First-principles data

BaSrSi₄ [P3̄m1]
functional: GGA-PBE
lattice constant a: 4.031 Å
cell length c: 10.47 Å

In₂PSb [P3m1]
functional: GGA-PBEsol
remark: doubtful: it includes the strain energy of another functional's geometry
E_f: -0.1 eV atom⁻¹